1. Lu4N2TeSSe (Cm): vdW-DF-C09 (remark: doubtful: it includes the strain energy of another functional's geometry) energy of mixing from Lu4N2S2Se and Lu4N2Te2Se in the C2/m structure 21.70 meV/atom